First-principles data

beta-As2Te3 (space group R-3m) | r2SCAN+rVV10 | net spin moment: 0.0 μ_B/atom